PBEsol+D3 gives ordered Si0.5Ge0.5S2 [#5] (remark: doubtful: it includes the strain energy of another functional's geometry) a formation energy of -0.59 eV/atom.